Calculations on the reaction MoH2Cp2* → MoH2(cyclo[CCHCHCHCH])(Cp)* + H* on Mo(110) precovered with 6.8 O per nm² (1.75 nm² cell) with harmonic transition-state theory on optB88-vdW//rev-vdW-DF2 (remark: the same calculation in rev-vdW-DF2 missed its lab check on clean surfaces' barriers; may be too fast, as any rise to the separated fragments isn't counted) yield a log10 of the reaction probability per collision from the gas (300 °C, if the layer doesn't block it) of 0.0.